First-principles data

## iridium dioxide (IrO$_{2}$) in P4$_{2}$/mnm, rutile-type, [001] shear of (110) planes, otherwise stress-free
r2SCAN results
Ir-O bond length (most elongated bond of this type) under a shear strain of 0%: 1.958 angstrom
Ir-O bond length (most elongated bond of this type) under a shear strain of 1.4%: 1.959 angstrom
Ir-O bond length (most elongated bond of this type) under a shear strain of 3.5%: 1.961 angstrom
Ir-O bond length (most elongated bond of this type) under a shear strain of 7%: 1.967 angstrom
Ir-O bond length (most elongated bond of this type) under a shear strain of 10.5%: 1.978 angstrom
Ir-O bond length (most elongated bond of this type) under a shear strain of 14%: 1.993 angstrom